First-principles data

Crystal; System; Functional; Remark; ΔBE(Ni 2p3/2) vs. the substrate peak [eV]; Ni 2p3/2 initial-state shift vs. the substrate line [eV]; Final-state (screening) contribution to the Ni 2p3/2 binding energy shift from the substrate line [eV]
clean NiSi(010) surface (indexed in Pnma with b as the shortest axis); "surface Ni atom (bonded to 4 Si, and to C of the adsorbate; 0.1 Å below the adsorbate-free surface's top heavy atom) beside intact adsorbed CF, areal coverage of 0.89 per square nanometer"; r²SCAN ΔSCF on r²SCAN+rVV10 geometries; "its lab check passed, but had no case like this; the thin slab distorts; the surface is metastable, as it has a lower form; a bond of the surface opens"; -0.68; -0.67; -0.01